Calculated properties

LaPd4In2Sn in R-3m was studied in r2SCAN, where its CIE L* equals 76, its color coordinate a* equals 5, its b* equals 10 and its CIELAB chroma C* equals 11. potassium copper phosphate in Pbca was studied in r2SCAN+U, where its modulus of the copper nuclear quadrupole coupling e²Qq/h equals 57.5 MHz, its highest NQR transition frequency for Cu equals 29.3 MHz, its V_zz at the P nucleus equals -3.72 ×10²¹ V/m² and its η of the EFG at P equals 0.75.